With r2SCAN, we obtain for monoclinic Sr2CaPd3Si6 (C2/m, #12) a mean bond length between the Pd site and its 6 nearest neighbours of 2.474 Å.